DFT results

1. InI (space group Cmcm): PBEsol (remark: doubtful) εs 41.1 [experiment: static permittivity = 25.7]
2. ordered Al0.5Ga0.5As0.5P0.5 (space group Pmm2), 2/2 superlattice: PET-MAD-S 1.6+D3(BJ) (machine-learned potential) atomic volume 21.2 Å³/atom